According to r2SCAN, the 197Au Mössbauer spectrum of Au2Ga2Bi in I4/mmm has an Au quadrupole splitting of -1.55 mm/s, a principal EFG component Vzz at the Au site of -14.6 ×10²¹ V/m² and an asymmetry parameter of the electric field gradient at Au of 0.00.

According to r2SCAN, Sc4NiBi2 in I4/mcm has a DOS at the Fermi level (SOC included) of 0.18 per eV per atom.

At the HSE06 with spin–orbit coupling level, electrons in CaAl2Si2-type BaCd2As2 in P-3m1 shows a Seebeck coefficient (1e+18 cm⁻³ doping, 300 K) of -297 μV/K, a Seebeck coefficient (1e+19 cm⁻³ doping, 300 K) of -165 μV/K and a Seebeck coefficient (1e+20 cm⁻³ doping, 300 K) of -45 μV/K.

At the r2SCAN level, the Mössbauer hyperfine parameters of 193Ir in Ti2Ni5Ir in Pbam shows an Ir quadrupole splitting of -2.45 mm/s, a principal EFG component Vzz at the Ir site of -15.6 ×10²¹ V/m² and an asymmetry parameter of the electric field gradient at Ir of 0.31.

At the r2SCAN+rVV10 level, TlHgNbBr6 in P-31c shows a principal EFG component Vzz at the Hg site of 2.68 ×10²¹ V/m², an asymmetry parameter of the electric field gradient at Hg of 0.00, a magnitude of e²qQ/h at the Hg site of 25.1 MHz and a highest-frequency Hg NQR line of 12.5 MHz.

At the r2SCAN level, La2Cu3AuAl4 in P-4m2 shows a principal EFG component Vzz at the Au site of -12.2 ×10²¹ V/m² and an asymmetry parameter of the electric field gradient at Au of 0.00.

At the r2SCAN level, CaSi6N8 in Imm2 (remark: signs depend on the cell's orientation) shows a second-harmonic generation coefficient d31 of 0.20 pm/V.

At the r2SCAN level, the 193Ir Mössbauer spectrum of Y2Ir2In in C2/c shows an Ir quadrupole splitting of -3.05 mm/s, a principal EFG component Vzz at the Ir site of -18.2 ×10²¹ V/m² and an asymmetry parameter of the electric field gradient at Ir of 0.75.

According to r2SCAN, MnZn13 in C2/m has an elastic constant C46 of -10.3 GPa.

According to r2SCAN+rVV10 shifted to the HSE06 gap, Na3ScPu2Se6 in C2/m has a calculated absorption onset relative to the band gap of 0.88 eV, an absorption threshold for vertical transitions at α = 10 μm⁻¹ of 3.41 eV and a maximum theoretical PV efficiency for a 0.5-micrometer-thick absorber (direct absorption only) of 4.9 %.

According to r2SCAN, MgAl2SiN4 in I-42m has a max. EO coefficient rij of 0.80 pm/V, a (n³r)_max of 6.88 pm/V and a maximum electro-optic figure of merit n³r/ε (ε along the field) of 0.82 pm/V.

According to r2SCAN+rVV10, LuNb6Cl18 in R-3 has a conduction-band density-of-states effective mass of 12 m0, an electron effective density of states (Nc) at room temperature of 1e+21 per cm³, an energy separation to the next conduction band of the same spin of 0.75 eV, a valence-band density-of-states effective mass of 9.7 m0 and a NV (300 K) of 7.6e+20 per cm³.

According to r2SCAN, the Mössbauer hyperfine parameters of 197Au in Zr2CuAu in P4mm has an Au quadrupole splitting of -1.41 mm/s, a principal EFG component Vzz at the Au site of -13.3 ×10²¹ V/m² and an asymmetry parameter of the electric field gradient at Au of 0.00.

At the GW (G0W0 from r2SCAN) level, CuBe2GaTe4 in I-42m shows a calculated bandgap energy of 1.87 eV.

At the r2SCAN level, the Mössbauer hyperfine parameters of 193Ir in V12IrGe3 in Pmmm shows an Ir quadrupole splitting of 0.58 mm/s, a principal EFG component Vzz at the Ir site of 3.27 ×10²¹ V/m² and an asymmetry parameter of the electric field gradient at Ir of 1.

At the r2SCAN with HSE06 band edges level, the Si_B defect in BaAl(BO3)F2 in P-62c (in the growth that favours it most) (remark: further charges may be stable) shows a formation energy ΔEf with the Fermi level at the center of the bandgap of 0.59 eV.

At the r2SCAN level, LaMn2Si2 in Imma shows a Curie-Weiss temperature θCW of -1920 K. Measurements on LaMn2Si2 (I4/mmm) find a Curie-Weiss temperature of 310 K.

At the r2SCAN with spin–orbit coupling level, Ni2Pd5Cu in I4/mmm shows a nickel orbital moment m_orb for S ∥ c of 0.080 μ_B and a Ni orbital magnetic moment (spin quantization axis along [1 −1 0]) of 0.081 μ_B.

At the r2SCAN level, RuRh2PtGa4 in R-3m shows a principal EFG component Vzz at the Pt site of 3.88 ×10²¹ V/m² and an asymmetry parameter of the electric field gradient at Pt of 0.00.

At the r2SCAN+rVV10 level, Ca2PtGa in R3m shows a principal EFG component Vzz at the Pt site of 27.0 ×10²¹ V/m² and an asymmetry parameter of the electric field gradient at Pt of 0.00.

At the r2SCAN+rVV10 level, MgIrCl6 in C2 shows a magnitude of the Ir spin magnetic moment with spin-orbit coupling of 0.11 μ_B and a net spin magnetic moment including spin–orbit interaction of 0.22 μB per formula unit.

According to r2SCAN, RaHgF5 in Immm has a principal EFG component Vzz at the Hg site of -3.90 ×10²¹ V/m², an asymmetry parameter of the electric field gradient at Hg of 0.93, a magnitude of e²qQ/h at the Hg site of 36.5 MHz and a highest-frequency Hg NQR line of 20.7 MHz.

According to r2SCAN, YSGG (Y3Sc2Ga3O12) (at 600 K) has a median mean free path (MFP) of heat-conducting phonons of 32 nm and a median lifetime of the phonons responsible for heat conduction of 8.2 ps.

According to r2SCAN, MgCo6Ge6 in P6/mmm has a lowest plasmon excitation energy of 18.88 eV and a spectral width of the indefinite-permittivity range of 0.64 eV.